At the r2SCAN with a full core hole level, an O atom (neighbours Ga at 1.87 Å (which has 4 O), Ga at 1.91 Å (3 O), In at 2.12 Å (5 O); 3.0 Å from the defect) at an O vacancy (charge 0; the missing O was bonded to 1 In, 1 Ga and 1 Zn; nearest metals Ga at 1.5 Å, Zn at 1.7 Å, In at 2.1 Å, Ga at 2.8 Å and Ga at 3.3 Å) in reduced-density amorphous InGaZnO4 (ρ = 5.53 g cm⁻³) (spectrum broadened by 1 eV, photon energies calibrated using the experimental ZnO peak) (remark: such values missed their lab check; a learned potential made the glass) shows an onset of the O K-edge absorption (where the cross-section reaches 0.25 Mb) of 532.28 eV, a centroid of the O K-edge absorption (over 528 to 548 eV) of 538.33 eV, a peak energy of the O K-edge absorption (1st of 3 peaks) of 534.7 eV, a peak energy of the O K-edge absorption (2nd of 3 peaks) of 541.5 eV and a peak energy of the O K-edge absorption (3rd of 3 peaks) of 545.8 eV.